DFT results

[r²SCAN with hybrid band edges] amorphous Dy0.7Al0.3O1.5 on 4H-SiC (remark: a learned potential made the glass; 4f levels left out): hole injection barrier = 2.556 eV
[r²SCAN+rVV10] orthorhombic LaOS(201) covered by orthorhombic SrSnO₃(010): work of interfacial separation = 1.74 J/m^2, minimum interfacial distance = 1.97 Å, interfacial dipole energy = -0.74 eV
[r²SCAN+rVV10] tetragonal ScVO₄(101) covered by TiSi₂(001) (Cmcm): minimum interfacial distance = 1.76 Å, interfacial dipole energy = 0.95 eV
[r²SCAN] TiSi₂/Si(001), with interfacial Ba: interfacial energy σ = 1.51 J/m^2
[r²SCAN+rVV10] F-43m BeSe(110) on Pca21 PtGeSe(010): work of interfacial separation = 0.25 J/m^2, minimum interfacial distance = 2.20 Å, interfacial dipole energy = -0.39 eV
[r²SCAN+rVV10 with HSE06 band edges] ZrSeS/MoS₂ heterobilayer: conduction band offset E_c(ZrSeS) − E_c(MoS₂) = -0.704 eV
[r²SCAN with hybrid band edges] Si/amorphous La₀.₆Zr₀.₄O₁.₇ interface (remark: a learned potential made the glass; this method failed its lab check): electron injection barrier = 1.835 eV, hole injection barrier = 2.598 eV
[r²SCAN] GaN/amorphous Pr₀.₇La₀.₃O₀.₉₁N₀.₃₉ interface (remark: a learned potential made the glass): density of the insulating layer = 5.970 g/cm^3, insulator's high-frequency relative permittivity ε_∞ = 5.085
[r²SCAN+rVV10] monoclinic Bi₂Se₃O₁₀(110) covered by orthorhombic Cs₂P₃(001): work of interfacial separation = 0.57 J/m^2, minimum interfacial distance = 2.43 Å, interfacial dipole energy = -3.39 eV
[a dielectric-dependent hybrid+SOC] KNbO3/SrHf0.25Sn0.75O3 on KNbO3(001) (remark: this method failed a lab check: barrier for electrons): conduction band offset E_c(SrHf₀.₂₅Sn₀.₇₅O₃) − E_c(KNbO₃) = 1.940 eV
[r²SCAN+rVV10] film of Ir(001) on HfSiO₄(101) (remark: this method failed a lab check: a work of adhesion's change between two substrates): work of separation (WoS) = 1.87 J/m^2, work of adhesion (capped at twice the metal surface energy) = 1.87 J/m^2, Young's contact angle = 118 °
[r²SCAN+rVV10 with HSE06 band edges] cubic InP(110)/cubic CdSe(110) stack: valence band offset E_v(InP) − E_v(CdSe) = 0.36 eV
[r²SCAN] ZrRu on BeTe(110): interfacial energy σ = 0.76 J/m^2
[r²SCAN with hybrid band edges] GaN/amorphous Lu₀.₈Hf₀.₂O₁.₆ interface (remark: a learned potential made the glass): hole injection barrier = 1.361 eV
[r²SCAN+rVV10] MAX-phase Ti₂GaN(0001) covered by cubic TaC(100): work of interfacial separation = 4.18 J/m^2, minimum interfacial distance = 2.21 Å, contact potential difference Φ(TaC) − Φ(Ti₂GaN) = -1.19 eV
[r²SCAN+rVV10 with HSE06 band edges] cubic CdSe(110)/chalcopyrite ZnSnSb₂(110) stack (remark: not checked against measurements): valence band offset E_v(CdSe) − E_v(ZnSnSb₂) = -1.36 eV, conduction band offset E_c(CdSe) − E_c(ZnSnSb₂) = -0.33 eV